Computed values

According to HSE06 (partly with r²SCAN force constants) + T-matrix and Boltzmann transport, a vacancy on O's site in α-Ga2O3 (R-3c) (neutral, 1e20 defects/cm³, averaged over directions) (remark: the same calculation in r2SCAN missed its lab check; may not be converged in the phonon mesh; the change in the bonds probably reaches beyond the atoms calculated; a lower structure may have been missed; this charge state may not be the stable one) has a κ_lat at 300 K with boundary scattering (L = 20 nm) of 5.32 W/m-K, a κ_lat at 300 K with boundary scattering (L = 100 nm) of 7.86 W/m-K and a κ_lat at 300 K with boundary scattering (L = 1000 nm) of 10.9 W/m-K.